Calculated properties

## NaBiGeTe3 [No. 156]
r2SCAN+rVV10 results
shear modulus: 22 GPa
Young's modulus: 55 GPa

## Nb4GaGeC2 [No. 187]
r2SCAN results
shear modulus: 99 GPa
Young's modulus: 254 GPa

## ThNiAg [No. 63]
r2SCAN results
shear modulus: 30 GPa
Young's modulus: 81 GPa

## CaY2Te4 [No. 10]
r2SCAN results
shear modulus: 23 GPa
Young's modulus: 57 GPa

## AgCdInSe3 [No. 8]
r2SCAN+rVV10 results
shear modulus: 12 GPa
Young's modulus: 35 GPa

## laitakarite (Bi4Se3) [R-3m]
r2SCAN+rVV10 results
shear modulus: 20 GPa
Young's modulus: 51 GPa

## Y3In5O12 [No. 230]
r2SCAN results
shear modulus: 57 GPa
Young's modulus: 152 GPa

## BaO3 [No. 41]
r2SCAN results
shear modulus: 18 GPa
Young's modulus: 49 GPa

## Sc3AuN [No. 74]
r2SCAN results
shear modulus: 62 GPa
Young's modulus: 159 GPa

## Sr2Ca2Sb2O [No. 139]
r2SCAN+rVV10 results
shear modulus: 36 GPa
Young's modulus: 88 GPa

## BeGeN2 [No. 33]
r2SCAN+U results
shear modulus: 157 GPa
Young's modulus: 377 GPa

## Sr5Ga2 [C2/c]
r2SCAN results
shear modulus: 10 GPa
Young's modulus: 25 GPa

## BaCrP2O7 [No. 2]
r2SCAN+U results
shear modulus: 25 GPa
Young's modulus: 66 GPa

## delta-Y2S3 [P21/m]
r2SCAN results
shear modulus: 34 GPa
Young's modulus: 87 GPa

## kappa-Co3AlC
r2SCAN results
shear modulus: 123 GPa
Young's modulus: 311 GPa

## NbZn2Ga [P4/mmm]
r2SCAN+rVV10 results
shear modulus: 92 GPa
Young's modulus: 229 GPa